Computed values

According to HSE06 (partly with r²SCAN force constants) + T-matrix and Boltzmann transport, the H_i defect in alpha-Ge (charge -1, no free-carrier scattering, 1e20 defects/cm³) (remark: the same calculation in r2SCAN missed its lab check on dopants that give free carriers; from a small supercell, whose images affect the defect strongly) has an average phonon-defect scattering rate at 0.5 THz due to force-constant changes only of 0.020 ns⁻¹, an average phonon-defect scattering rate at 1 THz due to force-constant changes only of 0.40 ns⁻¹, an average phonon-defect scattering rate at 1.5 THz due to force-constant changes only of 5.0 ns⁻¹, an average phonon-defect scattering rate at 2 THz due to force-constant changes only of 44 ns⁻¹, an average phonon-defect scattering rate at 3 THz due to force-constant changes only of 26 ns⁻¹ and an average phonon-defect scattering rate at 4 THz due to force-constant changes only of 17 ns⁻¹.